* amorphous In-Ga-Zn oxide (In:Ga:Zn = 2:1:3), O atom (bonded to 1 In, 1 Ga and 1 Zn; 3.28 Å from the defect) at an O vacancy holding one H (charge +1; as H on metal; the missing O was bonded to 1 In and 2 Zn; nearest metals Zn at 2.0 Å, Zn at 2.2 Å, In at 2.5 Å, Zn at 3.0 Å and In at 3.1 Å): r2SCAN (remark: such values missed their lab check; a learned potential made the glass) ¹⁷O QCC (C_Q) 4.62 MHz, quadrupolar asymmetry parameter η$_{Q}$ 0.80
* amorphous In-Ga-Zn oxide (In:Ga:Zn = 1:3:6), O atom (bonded to 1 In, 1 Ga and 1 Zn; 2.72 Å from the defect) at an O vacancy holding two H (charge 0; as two H on metals; the missing O was bonded to 1 In, 1 Ga and 1 Zn; nearest metals Ga at 2.2 Å, Zn at 2.2 Å, In at 2.3 Å, Zn at 3.3 Å and Zn at 3.5 Å): r2SCAN (remark: such values missed their lab check; a learned potential made the glass) ¹⁷O QCC (C_Q) 4.05 MHz, quadrupolar asymmetry parameter η$_{Q}$ 0.79